Crystal	Space group	Case	Theory	Net spin moment of the cell [μB]	Largest spin moment on one atom [μB]
Lu2SiO5	P21/c	Co substituting for Si, 1 in 4	DFT-r2SCAN	5	3.059